Calculated properties

Within r2SCAN, Ba$_2$IrPt$_3$Sb$_4$ (space group P$\bar{4}$m2) is found to have a minimum iridium–antimony bond distance d$_{min}$ of 2.70 Å, a minimum platinum–antimony bond distance d$_{min}$ of 2.70 Å and a minimum barium–iridium bond distance d$_{min}$ of 3.54 Å.

Pd8Sn2S (space group Immm) was studied in r2SCAN, where its minimum palladium–sulfur bond distance d$_{min}$ equals 2.30 Å, its Pd–Pd nearest-neighbor distance equals 2.76 Å and its minimum palladium–tin bond distance d$_{min}$ equals 2.76 Å.

Within r2SCAN, Li$_4$AlSbO$_6$ (space group C2) is found to have a minimum aluminum–oxygen bond distance d$_{min}$ of 1.92 Å, a minimum antimony–oxygen bond distance d$_{min}$ of 1.98 Å and a minimum lithium–oxygen bond distance d$_{min}$ of 2.03 Å.

Hf$_5$In$_4$Al (space group P4/mmm) was studied in r2SCAN, where its minimum hafnium–aluminum bond distance d$_{min}$ equals 2.93 Å, its Hf–Hf nearest-neighbor distance equals 3.08 Å and its In–In nearest-neighbor distance equals 3.08 Å.